First-principles data

When AcOCl(001)/BaSnO3(100) is calculated with r2SCAN+rVV10, the interface separation energy is 0.611 J/m², the shortest nearest-neighbor distance across the interface is 2.68 Å and the interface dipole Δ is -0.812 eV.

We ran r2SCAN+rVV10 on Pt2Si(101)/Sr2ZnN2(110) (remark: this method failed a lab check: work of separation) and found that its interface separation energy is 1.86 J/m².